Crystal	Space group	Method	Result	lab value
C13H13BrF3NO5	P-1	r²SCAN+rVV10	nearest neighbours (C–Br) 1.90 Å	-
rhombohedral InHf2(PO4)3	R-3c	r²SCAN shifted to the HSE06 gap	refractive index at long wavelengths 1.75; electronic permittivity 3.07; refractive index at 589 nm 1.78; birefringence at long wavelengths 0.027; birefringence at 589 nm 0.025; Abbe number 37	-
Na4Fe2(PO4)3	R-3c	HSE	calculated least direct gap 0.41 eV	-
AgAuIn2Se4	I-42m	r²SCAN+rVV10	electrons per atom (filled shells, Ag 4d) 9.8; band centre from the Fermi level (filled shells, Ag 4d) -3.62 eV; electrons per atom (filled shells, Au 5d) 9.7; band centre from the Fermi level (filled shells, Au 5d) -3.25 eV; electrons per atom (filled shells, In 5s) 1.0; band centre from the Fermi level (filled shells, In 5s) -6.56 eV	-
RhAu2Zn6	C2/m	r²SCAN	colour CIELAB (L*) 80; colour CIELAB (a*) 0.00; colour CIELAB (b*) -2; colour CIELAB (C*) 2	-
trigonal Ba2SrSi6O12N2	P-3	r²SCAN	electrons per atom (filled shells, Ba 5p) 5.9; band centre from the valence band top (filled shells, Ba 5p) -10.35 eV; electrons per atom (filled shells, Si 3p) 1.0; band centre from the valence band top (filled shells, Si 3p) -4.59 eV; electrons per atom (filled shells, O 2p) 5.2; band centre from the valence band top (filled shells, O 2p) -2.58 eV	-
RuRhP	Pnma	r²SCAN	absorption of a small sphere in water (400 to 700 nm) 13 μm²/μm³; absorption of a small sphere in water (700 to 1350 nm) 5.2 μm²/μm³	-
monoclinic Cd4SiS6	Cc	HSE	calculated least direct gap 2.55 eV; calculated band gap with spin-orbit coupling 2.55 eV	band gap = 2.75 eV (monoclinic)